{"formula": "monoclinic La6Sn2GeTe3", "sg": "C2/m, #12", "xc": "r2SCAN+rVV10", "field gradient Vzz (Sn) [×10²¹ V/m²]": -1.47, "field gradient's asymmetry (Sn)": 0.33, "field gradient Vzz (Ge) [×10²¹ V/m²]": 1.09, "field gradient's asymmetry (Ge)": 0.33, "quadrupole coupling size (Ge) [MHz]": 5.16, "highest NQR line (Ge) [MHz]": 0.852}
{"formula": "tetragonal Ba2ZnIn3Al4", "sg": "P-4m2, #115", "xc": "r2SCAN", "field gradient Vzz (Ba) [×10²¹ V/m²]": 3.31, "field gradient's asymmetry (Ba)": 0.52, "quadrupole coupling size (Ba) [MHz]": 18.9, "highest NQR line (Ba) [MHz]": 9.84, "field gradient Vzz (Zn) [×10²¹ V/m²]": -4.37, "field gradient's asymmetry (Zn)": 0.00}
{"formula": "tetragonal Ti3Ni12Sb", "sg": "P4/mmm, #123", "xc": "r2SCAN", "field gradient Vzz (Sb) [×10²¹ V/m²]": 4.19, "field gradient's asymmetry (Sb)": 0.00, "quadrupole coupling size (Sb) [MHz]": 55.0, "highest NQR line (Sb) [MHz]": 16.5}
{"formula": "monoclinic Ca2Ga2Ge", "sg": "C2/m, #12", "xc": "r2SCAN", "field gradient Vzz (Ge) [×10²¹ V/m²]": 4.41, "field gradient's asymmetry (Ge)": 0.52, "quadrupole coupling size (Ge) [MHz]": 20.9, "highest NQR line (Ge) [MHz]": 3.40}